First-principles data

compound & case & functional & remark & result \\
\hline
amorphous indium gallium zinc oxide with an atomic ratio of In:Ga:Zn = 4:1:1 & hydroxyl's O at interstitial H (charge +1) & r2SCAN with a full core hole & such values missed their lab check; a learned potential made the glass; some sites aren't minima in HSE06; some sites include a lasting rearrangement of the glass & site-to-site variation in the centroid shift of the oxygen K-edge absorption spectrum (1σ, 16 sites) 0.20 eV; shift of the centroid of the O K-edge absorption (relative to the same atom without the defect, mean over the 3 sites where it's bonded to 2 In) 1.08 eV; O K-edge absorption centroid shift relative to the same atom without the defect, averaged over the 5 sites coordinated by 2 In and 1 Zn 1.06 eV; shift of the centroid of the O K-edge absorption (relative to the same atom without the defect, mean over the 5 sites where it's bonded to 3 In) 1.02 eV \\
amorphous indium zinc oxide with an atomic In:Zn ratio of 1:3 & O atom (of those within 4 Å) whose 1s level changes most at an O vacancy (charge 0) & r2SCAN with a full core hole & such values missed their lab check; a learned potential made the glass; most sites may ionize in a larger cell; some sites aren't minima in HSE06; some sites include a lasting rearrangement of the glass & site-to-site variation in the centroid shift of the oxygen K-edge absorption spectrum (1σ, 16 sites) 0.13 eV; O K-edge absorption centroid shift relative to the same atom without the defect, averaged over the 3 sites coordinated by 3 In and 1 Zn -0.04 eV; O K-edge absorption centroid shift relative to the same atom without the defect, averaged over the 8 sites coordinated by 1 In and 3 Zn -0.03 eV; shift of the centroid of the O K-edge absorption (relative to the same atom without the defect, mean over the 3 sites where it's bonded to 4 Zn) -0.03 eV \\
amorphous In-Ga oxide (In:Ga = 3:1) & O atom (of those within 4 Å) whose 1s level changes most at an O vacancy (charge +2) & r2SCAN with half a core hole & such values missed their lab check; a learned potential made the glass; some sites include a lasting rearrangement of the glass & site-to-site variation in the centroid shift of the oxygen K-edge absorption spectrum (1σ, 16 sites) 0.27 eV; O K-edge absorption centroid shift relative to the same atom without the defect, averaged over the 5 sites coordinated by 2 In and 1 Ga -0.10 eV; O K-edge absorption centroid shift relative to the same atom without the defect, averaged over the 4 sites coordinated by 3 In and 1 Ga -0.18 eV; shift of the centroid of the O K-edge absorption (relative to the same atom without the defect, mean over the 4 sites where it's bonded to 4 In) -0.21 eV \\